DFT results

compound & system & method & remark & result \\
\hline
Nb at the Σ11 (332) symmetric tilt grain boundary about [1-10] in bcc Mo & A = 0.93 nm² per solute & r2SCAN & not checked against measurements & segregation energy to the free surface, referenced to a substitutional solute in bulk Mo, most favourable site on either fracture surface (negative favours segregation) -0.19 eV \\
copper at the coincidence-lattice interface of molybdenum (110) with the titanium-terminated (111) face of TiN & areal solute density 1/0.98 nm⁻², commensurate 14:13 surface cells, θ = 0.8°, ε(TiN) = 0.2%, -2.7% & r2SCAN & not checked against measurements; an idealized interface, with no sites tried inside the TiN & surface segregation energy E_seg^surf relative to substitution in bulk Mo, solute on the Mo fracture surface (negative if bound) -0.88 eV \\